{"compound": "non-crystalline HfO2 carrying 6.7 fluorine atoms per nm² of surface", "system": "surface Hf atom (bonded to 3 O and 4 F, and to N of the adsorbate; 2.6 Å below the adsorbate-free surface's top heavy atom) beside intact adsorbed Hf(NMe2)4, adsorption density 0.84 nm⁻²", "method": "r²SCAN on r²SCAN+rVV10 geometries", "remark": "one small patch, and a learned potential made the glass; the surface is metastable, as it has a lower form", "Bader charge of Hf (ground state) [e]": 2.69, "Bader charge of Hf (with the core hole, counting its charge) [e]": 2.81}